Computed values

We ran DFT-LDA on YZn₂Al₂ (I4/mmm, No. 139) and found that its electronic density of states near the Fermi level (within about 0.2 eV) is 0.269 states/eV per atom. We ran DFT-LDA on Co2Si3 (P-3m1) and found that its electronic density of states near the Fermi level (within about 0.2 eV) is 0.306 states/eV per atom. When ScCo₂ZnGe₂ (P3̄m1, No. 164) is calculated with vdW-DF2, the electronic density of states near the Fermi level (within about 0.2 eV) is 0.721 states/eV per atom. We ran optB86b-vdW on Nb₃WMo₄ (P4/mmm, No. 123) and found that its electronic density of states near the Fermi level (within about 0.2 eV) is 0.558 states/eV per atom. We ran M06-SX on BaSi₂ (barium disilicide) (P6/mmm, No. 191) ((112̄0)-plane biaxial strain: -3%) and found that its electronic density of states near the Fermi level (within about 0.2 eV) is 0.401 states/eV per atom, its ⟨v_F⟩ is 8.417 10⁵ m/s and its average in-plane stress (σ_xx + σ_yy)/2 (tensile > 0) is -3.663 GPa. When TiCd₂ (P4/nmm, No. 129) (same cell size and shape as TiAg₂) is calculated with LDA (VWN), the electronic density of states near the Fermi level (within about 0.2 eV) is 0.661 states/eV per atom. When VWRhPt (Pmmm, No. 47) (+3% shear, axes [100] and [001]) is calculated with GAM, the electronic density of states near the Fermi level (within about 0.2 eV) is 0.595 states/eV per atom, the ⟨v_F⟩ is 5.191 10⁵ m/s, the strain-induced change in total energy is 8.443 meV/atom and the shear stress τ is 6.226 GPa. When VMoGe₄ (C2/m, No. 12) is calculated with DFT-LDA, the electronic density of states near the Fermi level (within about 0.2 eV) is 0.407 states/eV per atom. When Mg₂Sc₆N (Fm3̄m, No. 225) is calculated with LAK, the electronic density of states near the Fermi level (within about 0.2 eV) is 0.740 states/eV per atom. We ran MS0 on AuInSn (P4/nmm) and found that its electronic density of states near the Fermi level (within about 0.2 eV) is 0.333 states/eV per atom. We ran DFT-LDA on Hg₄Ag₃ (I4/mmm, No. 139) and found that its electronic density of states near the Fermi level (within about 0.2 eV) is 0.310 states/eV per atom. We ran r2SCAN+D3(BJ) on Hf₂ZrSe₂Te₄ (P3m1, No. 156) and found that its electronic density of states near the Fermi level (within about 0.2 eV) is 0.150 states/eV per atom. We ran r2SCAN meta-GGA on W₃Mo₅ (C2, No. 5) and found that its electronic density of states near the Fermi level (within about 0.2 eV) is 0.504 states/eV per atom. When Rh5Cu (P4/mmm) (at 12 GPa) is calculated with DFT (PBEsol), the electronic density of states near the Fermi level (within about 0.2 eV) is 1.205 states/eV per atom. We ran LDA+SOC on LaPdZnGe₂ (I4̄m2, No. 119) ((110)-plane biaxial strain: +2%) and found that its electronic density of states near the Fermi level (within about 0.2 eV) is 0.266 states/eV per atom. We ran WC on L10 NiFe (P4/mmm, No. 123) (uniaxial [100] strain of -1.5%) and found that its electronic density of states near the Fermi level (within about 0.2 eV) is 0.649 states/eV per atom, its spin polarization around the Fermi energy is -36.05 % and its largest single-site spin moment (m_max) is 2.612 μ_B. As measured, unstrained Fe0.5Ni0.5 (alloy, Fm-3m) has an ordered moment of 2.54 μB (single crystal, for Fe, 300 K, disordered, neutron scattering). When La₃As₂Se (Immm, No. 71) is calculated with HSE06 hybrid DFT, the electronic density of states near the Fermi level (within about 0.2 eV) is 0.247 states/eV per atom, the Hill shear modulus is 44.13 GPa, the polycrystalline Young's modulus (Hill) is 109.9 GPa, the Hill-averaged Poisson ratio is 0.245, the isotropic aggregate V_P is 4.609 km/s and the transverse acoustic velocity v_T in polycrystalline form is 2.677 km/s. We ran r2SCAN meta-GGA on Ti₆InSn (P6̄m2, No. 187) (same cell size and shape as Ti₆InGe) and found that its electronic density of states near the Fermi level (within about 0.2 eV) is 0.755 states/eV per atom. When LaPdGeP (P4/nmm, No. 129) is calculated with optPBE-vdW, the electronic density of states near the Fermi level (within about 0.2 eV) is 0.482 states/eV per atom. When SrMgIn₃ (I4̄m2, No. 119) is calculated with AM05+SOC, the electronic density of states near the Fermi level (within about 0.2 eV) is 0.273 states/eV per atom. We ran DFT (PBEsol) on Y₂ScGaN (P4/mmm, No. 123) and found that its electronic density of states near the Fermi level (within about 0.2 eV) is 0.419 states/eV per atom, its Hill shear modulus is 75.18 GPa, its polycrystalline Young's modulus (Hill) is 181.3 GPa, its elastic stiffness coefficient c11 is 221.8 GPa, its elastic stiffness coefficient c12 is 32.63 GPa and its elastic stiffness coefficient c13 is 50.57 GPa. We ran DFT (PBEsol) on Mg₃Sc₂Fe (P4/mmm, No. 123) and found that its electronic density of states near the Fermi level (within about 0.2 eV) is 0.470 states/eV per atom. When Sc₃IrGa₂Al₃ (P6̄2m, No. 189) is calculated with r2SCAN meta-GGA, the electronic density of states near the Fermi level (within about 0.2 eV) is 0.324 states/eV per atom. When Sr₂Mg₂SiGe (P4mm, No. 99) (uniaxial [110] strain of -1.5%) is calculated with WC, the electronic density of states near the Fermi level (within about 0.2 eV) is 0.105 states/eV per atom.